DFT results

HSE gives CuMgBa (space group No. 129) a density of states N(E) averaged over approximately EF ± 0.2 eV of 0.769 states/eV per atom.